Simulation summary

Al1 Au2(001) surface [Pnma], film 13.3 angstroms in thickness
functional: r²SCAN
surface energy per unit area: 1.16 J/m²

Au3 Ca2 Sr1(110) surface [P4/mmm], film 5.1 angstroms in thickness
functional: HSE
remark: doubtful: it includes the strain energy of another functional's geometry
surface energy per unit area: 0.54 J/m²

BaPbHgO2Br2 [Cm], (010) surface, 4.1 Å film
functional: HISS+SOC
remark: doubtful: it includes the strain energy of another functional's geometry
surface energy per unit area: 0.23 J/m²

ordered In0.5Al0.5P0.5Sb0.5(11-20) surface [P3m1], film 6.3 angstroms in thickness
functional: PET-OMAD-S (machine-learned potential)
surface energy per unit area: 0.51 J/m²